r²SCAN+rVV10 gives MoB4 (R-3m) a shear modulus of 223 GPa and an E of 533 GPa.